DFT results

a free-standing (111) film of 3 cation layers cut from monoclinic (P21/c) ZrO2, with 4 × (O replaced by 2 F) on each face per 49 Å² cell / r²SCAN+rVV10 (remark: not checked against measurements) / surface stress along the 7.33 Å cell edge (tensile positive): -0.82 N/m / diagonal component of the surface stress tensor perpendicular to the 7.33 Å lattice vector (tension taken as positive): 0.36 N/m / magnitude of the shear component of the surface stress along the 7.33 Å axis: 1.18 N/m